* Si(100)-(2×1), with one Cl on each dimer atom, one impact of a neutral 50 eV Ar atom, incident at 75° from the normal, on a line that passes 1.52 Å from Cl 1.9 Å above the top and 0.90 Å from Cl 1.9 Å above the top, slab at 0 K, depths below the host's highest atom, negative above it: r2SCAN molecular dynamics (remark: one trajectory, not a mean) distance from the projectile to the nearest atom at 0.8 fs 3.74 Å, distance from the projectile to the nearest atom at 5 fs 3.61 Å, distance from the projectile to the nearest atom at 9.2 fs 3.59 Å, distance from the projectile to the nearest atom at 13.4 fs 3.63 Å, distance from the projectile to the nearest atom at 17.6 fs 3.23 Å, distance from the projectile to the nearest atom at 21.7 fs 2.92 Å
* bare Pt(111), one impact of a neutral 6.8 eV Xe atom, incident at 45° from the normal, on a line that passes 0.97 Å from Pt at the top and 1.34 Å from Pt at the top, slab at 0 K, depths below the host's highest atom, negative above it: r2SCAN molecular dynamics (remark: one trajectory, not a mean) distance from the projectile to the nearest atom at 129 fs 2.22 Å, distance from the projectile to the nearest atom at 135 fs 2.23 Å, distance from the projectile to the nearest atom at 193 fs 3.15 Å, distance from the projectile to the nearest atom at 246.9 fs 3.47 Å, distance from the projectile to the nearest atom at 273.8 fs 3.79 Å, distance from the projectile to the nearest atom at 327.9 fs 4.69 Å
* bare W(100), one impact of a neutral 8 eV He atom, incident along the normal, on a line that passes 1.16 Å from W at the top and 1.63 Å from W at the top, slab at 0 K, depths below the host's highest atom, negative above it: r2SCAN molecular dynamics (remark: one trajectory, not a mean) distance from the projectile to the nearest atom at 0.7 fs 3.52 Å, distance from the projectile to the nearest atom at 4 fs 2.92 Å, distance from the projectile to the nearest atom at 7.4 fs 2.33 Å, distance from the projectile to the nearest atom at 10.9 fs 1.80 Å, distance from the projectile to the nearest atom at 15.9 fs 1.42 Å, distance from the projectile to the nearest atom at 21.1 fs 1.35 Å